First-principles data

V2Co5Ni [I4/mmm]
functional: PBEsol
ΔEf: -0.2 eV per atom

ordered WSe0.5Te1.5 [No. 10]
functional: r²SCAN+rVV10
ΔEf: -0.2 eV per atom

strontium technetium oxide SrTcO3 [No. 12]
functional: BLYP
remark: doubtful: it includes the strain energy of another functional's geometry
ΔEf: -2.3 eV per atom

As1 Bi6 Sb2 Sn3 [No. 12]
functional: LDA
remark: doubtful: it includes the strain energy of another functional's geometry
ΔEf: 0.1 eV per atom

yttrium holmium cesium selenide Y2HoCs3Se6 [No. 12]
functional: PBEsol
ΔEf: -1.7 eV per atom

hafnium zirconium germanide HfZrGe [No. 189]
functional: SG4
remark: doubtful: it includes the strain energy of another functional's geometry
ΔEf: -0.7 eV per atom

barium zinc bismuth antimonide Ba4Zn2Bi3Sb [No. 8]
functional: PET-OMat-S (machine-learned potential)
ΔEf: -0.7 eV per atom

Ag-Au-Sn compound Ag2AuSn [No. 63]
functional: SG4
remark: doubtful: it includes the strain energy of another functional's geometry
ΔEf: 0.0 eV per atom

cesium mercury telluride Cs2HgTe2 [No. 72]
functional: PBEsol
ΔEf: -0.8 eV per atom

W2Au10ZnPd3 [Amm2]
functional: MACE-MPA-0 (machine-learned potential)
ΔEf: 0.1 eV per atom

Co2 Ge1 La1 Sc1 Si1 [No. 44]
functional: HSE06
ΔEf: -0.6 eV per atom

Nb1 Se1 Te1 [No. 160]
functional: r²SCAN+D3(BJ)
ΔEf: -0.7 eV per atom

N1 Nb1 O2 Sr1 [No. 108]
functional: SevenNet-0 (machine-learned potential)
ΔEf: -2.2 eV per atom

hafnium zirconium carbide Hf2ZrC3 [No. 139]
functional: r²SCAN+SOC
remark: doubtful: it includes the strain energy of another functional's geometry
ΔEf: -1.1 eV per atom

Ti-Au-Ga compound Ti6AuGa5 [No. 71]
functional: PBEsol
ΔEf: -0.5 eV per atom

Ti-Cu-Ni compound TiCuNi4 [No. 160]
functional: OFR2
ΔEf: -0.2 eV per atom

B2 C1 Ni1 Rh1 Y1 [No. 119]
functional: r2SCAN
ΔEf: -0.7 eV per atom

ZrGe2 [P6222]
functional: WC
remark: doubtful: it includes the strain energy of another functional's geometry
ΔEf: -0.6 eV per atom

ordered Hf1.75Ti0.25Sn [No. 12]
functional: r2SCAN
ΔEf: -0.3 eV per atom

rhodium molybdenum tungsten oxide Rh2MoWO10 [No. 25]
functional: r2SCAN
ΔEf: -1.5 eV per atom

Ac1 O1 Sb1 Se2 [No. 129]
functional: r²SCAN+rVV10
ΔEf: -1.9 eV per atom

Al2 As2 Ga3 N3 [No. 5]
functional: PET-OMat-S+D3(BJ) (machine-learned potential)
ΔEf: -0.6 eV per atom

gold indium antimonide Au3InSb2 [No. 63]
functional: GAM
remark: doubtful: it includes the strain energy of another functional's geometry
ΔEf: 0.1 eV per atom

TaNb5Co7 [R3m]
functional: PET-OMat-S (machine-learned potential)
ΔEf: -0.2 eV per atom

mullite-type Bi2Al4O9
functional: SOGGA
remark: doubtful: it includes the strain energy of another functional's geometry
ΔEf: -2.5 eV per atom

scandium zinc gallium germanide Sc3ZnGa3Ge2 [No. 189]
functional: BEEF-vdW
remark: doubtful: it includes the strain energy of another functional's geometry
ΔEf: -0.5 eV per atom

Au2 Ge1 Sb1 [No. 59]
functional: rev-vdW-DF2
remark: doubtful: it includes the strain energy of another functional's geometry
ΔEf: 0.0 eV per atom

Co-In compound CoIn2 [No. 140]
functional: HSE06
remark: doubtful: it includes the strain energy of another functional's geometry
ΔEf: 0.2 eV per atom

C1 Si3 Sn2 [No. 8]
functional: HSE06
remark: doubtful: it includes the strain energy of another functional's geometry
ΔEf: 0.3 eV per atom

LaRh2Si2 [I4/mmm]
functional: N12
remark: doubtful: it includes the strain energy of another functional's geometry
ΔEf: -1.2 eV per atom

Mg-Sc-Ag compound Mg4Sc3Ag [No. 123]
functional: HSE06
remark: doubtful: it includes the strain energy of another functional's geometry
ΔEf: -0.1 eV per atom

Ga1 Ni1 O6 Si1 Sn1 [No. 146]
functional: BLYP
remark: doubtful: it includes the strain energy of another functional's geometry
ΔEf: -1.5 eV per atom